DFT-r2SCAN run on InGaZnO4 in P2/m, N on O's site next to a vacancy of O, with its cations ordered, on the O site with 2 Ga + 2 Zn neighbours at a mean 1.99 Å and the O site with 2 Ga + 2 Zn neighbours at a mean 2.03 Å, net spin 1 μB at charge 0 and 0 μB at charge -1 (remark: one charge is never the lowest (negative U); one charge would lose its carrier to a band; this method missed its lab check) finished: transition level above valence band (0/-1) = 1.84 eV, transition level below conduction band (0/-1) = -0.05 eV